Simulation summary

[HSE06] kesterite SnBeCu2Se4: magnetization M = 0.00 μB per atom
[r2SCAN] tetragonal Sn3Be8TaSi4As16 (I-4) (remark: the magnetic order is undecided): magnetization M = 0.03 μB per atom